Simulation summary

In-Ga-Zn oxide (amorphous, 1:4:1 metal atomic ratio), O atom (bonded to 3 Ga; 3.19 Å from the defect) at an O vacancy holding one H (charge +1; as H on metal; the missing O was bonded to 1 In, 1 Ga and 1 Zn; nearest metals Ga at 1.9 Å, In at 2.2 Å, Zn at 2.2 Å, Ga at 3.4 Å and Ga at 3.6 Å)
functional: DFT-r2SCAN
remark: such values missed their lab check; a learned potential made the glass
C_Q (e²qQ/h) of ¹⁷O: 6.05 MHz
asymmetry parameter η of the electric field gradient tensor: 0.12